DFT results

At the DFT-PBEsol level, LuScSe2 [P4/mmm] shows a bulk modulus of 92 GPa.
According to DFT-PBEsol, Ga3AlAs2Sb2 [#160] has a bulk modulus of 58 GPa.
According to DFT-PBEsol, BaRuIn3 [#221] has a bulk modulus of 68 GPa.
At the DFT-PBEsol level, Sr3GeO [#74] shows a bulk modulus of 50 GPa.
According to HSEsol, LiAgAl2Te4 [I-4] has a bulk modulus of 40 GPa.
At the DFT-PBEsol level, HfThSi2O8 [I-4m2] shows a bulk modulus of 197 GPa.
According to DFT-PBEsol, Ta2W3Ti2 [#166] has a bulk modulus of 220 GPa.
At the PET-OMat-S (machine-learned potential) level, BaCuSiGe2 [I4mm] shows a bulk modulus of 64 GPa.